{"formula": "SnPbGeSi3N8", "sg": "Pm", "case": "+2% biaxial strain in the (001) plane, other dimensions held", "xc": "PBE", "electron effective mass [electron masses]": 0.32}
{"formula": "antifluorite potassium hexabromoplatinate", "case": "+2.4% [110]/[001] shear strain", "xc": "PBE", "remark": "doubtful: the differences between the cells may be largely numerical noise or rounding", "electron effective mass [electron masses]": 0.51}